First-principles data

| compound | symmetry | case | method | CBM effective mass [mₑ] |
|---|---|---|---|---|
| hexagonal Bi2Si3O9 | P6_3/m | [1-100] axis strained uniaxially by -2.4% | r²SCAN | 0.82 |